## ordered In0.25Al0.75As in P-43m, #215, Ru_In, atomically ordered alloy
r2SCAN results
d_min(Ru–As), q = +1: 2.40 Å
off-center distance of the Ru dopant, charge state +1: 0.01 Å
d_min(Ru–As), q = 0: 2.42 Å
off-center distance of the Ru dopant, charge state 0: 0.09 Å
d_min(Ru–As), q = -1: 2.44 Å
off-center distance of the Ru dopant, charge state -1: 0.00 Å